Simulation summary

Crystal  Symmetry  System  Theory  Remark  Result
TaSTe  P-6m2  -  DFT (r2SCAN)  -  density of states within about 0.2 eV of the Fermi energy 1.101 states/eV per atom
fcc Ta  -  -  DFT (PBE)  -  density of states within about 0.2 eV of the Fermi energy 1.194 states/eV per atom; average band velocity magnitude at E$_{F}$ 5.734 10⁵ m/s
TiSSe  P3m1, trigonal  -  DFT (r2SCAN)  -  density of states within about 0.2 eV of the Fermi energy 0.178 states/eV per atom; average band velocity magnitude at E$_{F}$ 3.553 10⁵ m/s
NiO  -  2D sheet  DFT (PBE)  -  density of states within about 0.2 eV of the Fermi energy 0.640 states/eV per atom; spin polarization P close to the Fermi level -44.66 %; largest local magnetic moment (spin contribution) 0.957 Bohr magnetons
W  Im-3m  -4.5% biaxial strain in the (001) plane  rVV10  -  density of states within about 0.2 eV of the Fermi energy 0.511 states/eV per atom; average band velocity magnitude at E$_{F}$ 7.910 10⁵ m/s; strain energy per atom 121.6 meV per atom; average of the two in-plane principal stresses (tension taken as positive) -26.77 GPa
Ta$_{2}$HfNbV$_{2}$C$_{4}$  Pm, monoclinic  -  revTPSS  -  density of states within about 0.2 eV of the Fermi energy 0.269 states/eV per atom
Co$_{3}$PtGeSi$_{3}$  R3, rhombohedral  -2.4% biaxial strain parallel to (0001)  RPBE  -  density of states within about 0.2 eV of the Fermi energy 0.449 states/eV per atom
MgGd$_{2}$Ge$_{2}$  P4/mbm, tetragonal  +1% biaxial strain in (100), no Poisson relaxation  DFT (PBEsol)  -  density of states within about 0.2 eV of the Fermi energy 0.345 states/eV per atom; spin polarization P close to the Fermi level -5.43 %; largest local magnetic moment (spin contribution) 6.821 Bohr magnetons; strain energy per atom 2.177 meV per atom; average of the two in-plane principal stresses (tension taken as positive) 1.718 GPa
Mg$_{2}$MoN$_{2}$F  P-6m2, hexagonal  -  DFT (PBEsol)  -  density of states within about 0.2 eV of the Fermi energy 0.333 states/eV per atom
AlInAs$_{2}$  P-3m1, trigonal  at p = 1 GPa  rVV10  -  density of states within about 0.2 eV of the Fermi energy 0.455 states/eV per atom
Ti$_{2}$Ag  I4/mmm, tetragonal  in the Zr$_{2}$Ag lattice  DFT (LDA)  doubtful  density of states within about 0.2 eV of the Fermi energy 0.669 states/eV per atom
B2 TiRu  Pm-3m, cubic  -  DFT (r2SCAN)  -  density of states within about 0.2 eV of the Fermi energy 0.223 states/eV per atom; average band velocity magnitude at E$_{F}$ 7.472 10⁵ m/s
cubic BaRuO$_{3}$  -  -  DFT (r2SCAN)  -  density of states within about 0.2 eV of the Fermi energy 0.256 states/eV per atom; spin polarization P close to the Fermi level -50.94 %; largest local magnetic moment (spin contribution) 1.605 Bohr magnetons
Ru$_{4}$GeSi$_{3}$  Pm, monoclinic  in the Pt$_{4}$GeSi$_{3}$ lattice  r²SCAN+rVV10  -  density of states within about 0.2 eV of the Fermi energy 0.873 states/eV per atom
Ag$_{2}$Cu$_{3}$Se$_{4}$  P-43m, cubic  +0.8% biaxial strain parallel to (001)  DFT (LDA)  doubtful  density of states within about 0.2 eV of the Fermi energy 0.729 states/eV per atom
MnMoPAs  P3m1, trigonal  -  r²SCAN+rVV10  not the ground state  density of states within about 0.2 eV of the Fermi energy 0.459 states/eV per atom; average band velocity magnitude at E$_{F}$ 3.533 10⁵ m/s; spin polarization P close to the Fermi level -20.41 %; largest local magnetic moment (spin contribution) 2.552 Bohr magnetons